ZnMn$_3$P$_4$O$_{14}$ (P2$_1$/c, #14); r2SCAN+U; effective density of states at the valence band edge at 300 K 1.8e+21 per cm³; energy separation to the next valence band of the same spin 0.00 eV; absolute energy difference between the majority- and minority-spin VBMs 0.27 eV